{"compound": "ordered Mg₀.₂₅Zn₀.₇₅O", "space_group": "#31", "system": "carriers: both", "method": "HSE06 with spin-orbit coupling where it matters, over all directions", "electron effective mass m* [m_e]": 0.30}
{"compound": "Ni3Sn-type Ti₃In", "method": "linear response in r2SCAN", "electron-phonon coupling strength": 0.31}
{"compound": "LaYPd4", "space_group": "Cmcm", "method": "DFT-r2SCAN", "ρ [g/cm³]": 8.91, "ΔE vs. competing phases [meV per atom]": 32, "cohesive energy per atom [eV/atom]": 4.93, "D(EF) [per eV per atom]": 0.28}
{"compound": "MgZr₃Co₈", "space_group": "#160", "method": "DFT-r2SCAN", "heat of formation [eV/atom]": -0.19}